{"compound": "diamond cubic Si", "space_group": "Fd-3m", "system": "vacancy of Si next to interstitial F, charge 0, spin 1/2, about Cs symmetry, nucleus: Si with 4 Si at 2.35 to 2.36 Å, 3.74 Å from the atom with the most spin, mean of 2 alike", "method": "PBEsol on HSE06 geometries", "integrated spin magnetization in the atom's Voronoi volume [electrons]": 0.031}
{"compound": "monoclinic HfO₂", "system": "H-La pair (Hᵢ–La_Hf), charge -1, spin 1/2, about C1 symmetry, nucleus: Hf with 7 O at 2.05 to 2.26 Å, 3.46 Å from the atom with the most spin", "method": "DD-PBE0 on HSE06 geometries", "remark": "this charge is never the stable one", "integrated spin magnetization in the atom's Voronoi volume [electrons]": 0.016}
{"compound": "4H-SiC", "system": "Mg on the Si site (Mg_Si), 4H polytype, charge -1, spin 1/2, on the quasi-cubic site of Si, about Cs symmetry, nucleus: C with 4 Si at 1.87 to 1.90 Å, 5.92 Å from the atom with the most spin, mean of 2 alike", "method": "r2SCAN on HSE06 geometries", "integrated spin magnetization in the atom's Voronoi volume [electrons]": 0.025}
{"compound": "alpha-quartz SiO₂", "system": "F-As pair (Fᵢ–As_Si), charge +1, spin 1/2, about C1 symmetry, nucleus: Si with 4 O at 1.60 to 1.65 Å, 2.57 Å from the atom with the most spin", "method": "HSE06", "integrated spin magnetization in the atom's Voronoi volume [electrons]": -0.005, "atomic s spin population ρs (PAW sphere) [electrons]": -0.002, "p-orbital spin population in the atom's PAW sphere [electrons]": -0.004, "Nd↑ − Nd↓ in the atom's PAW sphere [electrons]": -0.001}
{"compound": "beta-Si₃N₄", "system": "Ge on the N site (Ge_N), charge -2, spin 1/2, on the N site with 3 Si at a mean 1.74 Å, about Cs symmetry, nucleus: Si with 4 N at 1.72 to 1.74 Å, 4.54 Å from the atom with the most spin", "method": "r2SCAN on HSE06 geometries", "remark": "this charge is never the stable one", "integrated spin magnetization in the atom's Voronoi volume [electrons]": 0.021}